Simulation summary

Crystal & Space group & Case & Theory & Remark & net spin magnetisation per cell [μB] & Maximum spin magnetic moment on a single atom [μB] \\
\hline
Cs$_3$MnI$_5$ & I4/mcm, No. 140 & neutral native Cs interstitial ($\mathrm{Cs_{i}}$), 36 atoms per supercell & r2SCAN & - & 19 & 4.444 \\
ordered Sc$_{0.25}$Ga$_{0.25}$Al$_{0.5}$N & Cmmm, No. 65 & Si dopant on a Ga site ($\mathrm{Si_{Ga}}$), site fraction 1/4 & mBEEF & doubtful & 0.435 & 0.153 \\